We ran HSE06 on the Ag-In-Sn compound AgInSn (space group P2/m, No. 10) (remark: doubtful: it includes the strain energy of another functional's geometry) and found that its ΔEf is 0.03 eV atom⁻¹. We ran LDA on a (001)-cut slab of Au-Ag-Zn compound Au₂Ag₃Zn₆ (~10 Å thick, indexed on the ordered crystal's axes) and found that its WF is 4.86 eV. We ran PBEsol on a (101)-oriented surface of Zr-Ag compound Zr₄Ag (space group I4/m, No. 87) (slab thickness = 7.1 Å) and found that its near-Fermi-level density of states (DOS, window half-width ≈ 0.2 eV) is 1.285 states/eV per atom. When a (101)-oriented surface of Sc-Zr-Co compound Sc₂ZrCo₃ (space group P4/mmm, No. 123) (slab thickness = 11.8 Å) is calculated with HSE06, the calculated bandgap is 0.00 eV. When V(Mg)⁰ in Mg-Rh-Zn-Ga compound MgRh₂ZnGa₂ (space group P-3m1, No. 164) (36 atoms per supercell, pure elements as reference) is calculated with PBEsol, the E_f is 0.17 eV. We ran PET-OMAD-S (machine-learned potential) on Ti(Mo)⁰ (site 2 of 2) in TiMo₂NbSe₈ (titanium molybdenum niobium selenide) (space group Pmm2, No. 25) (24 atoms per supercell, pure elements as reference) (remark: doubtful: it includes the strain energy of another functional's geometry) and found that its E_f is -0.55 eV. We ran HSE06 on the (11-20) In₃Al₂PSb₄ surface (space group R3m, No. 160) (slab thickness = 4.4 Å) and found that its ionization energy is 5.47 eV. We ran HISS on the (10-10) surface of Ta2Mn3Si (space group P63/mmc) (8.3 Å film) (remark: doubtful) and found that its WF is 4.59 eV. When Cr substituting for Ni (4-fold site) in Ni3S4 (space group I41/amd) (1 in 12) is calculated with r2SCAN, the near-Fermi-level density of states (DOS, window half-width ≈ 0.4 eV) is 0.588 states/eV per atom. When Sn(Ge)⁰ (next to 1 Si and 3 Sn) in SnSi₂Ge₃ (space group P2₁, No. 4) (24 atoms per supercell, pure elements as reference) is calculated with HSE06 (remark: doubtful: it includes the strain energy of another functional's geometry), the E_f is 0.60 eV. We ran optB88-vdW on a (11-20)-oriented surface of Ti-Nb-Mo compound TiNbMo (space group P3m1, No. 156) (slab thickness = 8.9 Å) and found that its near-Fermi-level density of states (DOS, window half-width ≈ 0.2 eV) is 1.232 states/eV per atom. We ran SG4 on a (010)-oriented surface of CoPS (cobalt phosphosulfide) (space group P2₁/c, No. 14) (slab thickness = 5.3 Å) and found that its ionization energy is 4.85 eV. When Ga(Nb) in rhombohedral perovskite potassium niobium oxide (1 out of 9) is calculated with PET-OMat-S (machine-learned potential), the substitution energy E_sub is 6.69 eV. We ran r2SCAN on In(Zn) (site 1 of 3) in Cd₂HgZn₃S₆ (cadmium mercury zinc sulfide) (space group P3m1, No. 156) (1 out of 12) and found that its cell length a is 3.997 Å, its cell length c is 19.82 Å, its average nearest-neighbor distance at the 4-coordinate dopant site is 2.567 Å and its relative change in mean atomic volume is 1.823 %. When a (110)-oriented surface of Ti-Fe-Ir compound Ti₂FeIr (space group Fm-3m, No. 225) (slab thickness = 4.3 Å) is calculated with PBEsol, the specific surface energy is 2.30 J m⁻². We ran SevenNet-0 (machine-learned potential) on ZrTa7Al4C4 (space group Cm) and found that its mean atomic volume is 14.9 Å³ per atom. When a (100)-oriented surface of HfTi₂N (hafnium titanium nitride) (space group Cmmm, No. 65) (slab thickness = 9.1 Å) is calculated with HSE06, the calculated bandgap is 0.00 eV. When the (11-20) surface of Ti2WMoC4 (space group R3m) (7.6 Å film) is calculated with HSE06 (remark: doubtful: it includes the strain energy of another functional's geometry), the specific surface energy is 3.03 J m⁻². When VWRu (space group P4/nmm) is calculated with optB88-vdW, the calculated bandgap is 0.00 eV. We ran HSE06 on Cr substituting for Ti in C15 TiCo2 (space group Fd-3m) (1 in 8) and found that its near-Fermi-level density of states (DOS, window half-width ≈ 0.4 eV) is 0.394 states/eV per atom, its spin polarization near the Fermi level is -7.02 %, its total spin moment per cell is 19.84 μB and its largest atomic spin magnetic moment is 3.496 μB. When CaMn₄Ge₆ (calcium manganese germanide) (space group I-42m, No. 121) is calculated with HSE06, the net magnetic moment μ is 0.95 μ_B/atom. We ran r2SCAN on Ti(Co) in C15 TaCo₂ (space group Fd-3m, No. 227) (1 out of 16) and found that its substitution energy E_sub is -0.19 eV. When Sb substituting for S in PtRh2S4 (space group I41/amd) (1 in 16) is calculated with PBEsol, the near-Fermi-level density of states (DOS, window half-width ≈ 0.4 eV) is 0.467 states/eV per atom. When Al₃GaP₂As₂ (space group I4/mmm, No. 139) is calculated with LDA (remark: doubtful: it includes the strain energy of another functional's geometry), the ΔE_mix vs. P4/mmm Al₂PAs and P4/mmm Ga₂PAs is 11.08 meV atom⁻¹.